First-principles data

- ordered W0.5Mo0.5N (Pnnm): DFT-PBE volume 10.2 Å³ per atom